{"formula": "ordered ZnS0.5Se0.5", "sg": "R3m, #160", "xc": "Stillinger-Weber (force field)", "volume [Å³ per atom]": 21.4}
{"formula": "TaNb3As2P2", "sg": "Cm, #8", "case": "(010) biaxial strain, ε = +1.5%", "xc": "TPSS", "theoretical band gap [eV]": 0.00}